Calculated properties

Crystal, System, Method, Remark, "Migration barrier in the easiest direction minus the bulk's, plus the segregation energy [eV]"
diffusion of the pair of substitutional Mg and a vacancy on Si sites along the coincidence interface of tetragonal MoSi2(110) with Ti-terminated TiN(111), "4:9 surface unit cells, twist angle 0.1°, in-plane strain in TiN of 0.9% and 0.6%", GGA-PBEsol, "the same calculation in r2SCAN missed its lab check; an idealized interface; may be too low, as the bulk's cell is small", -0.11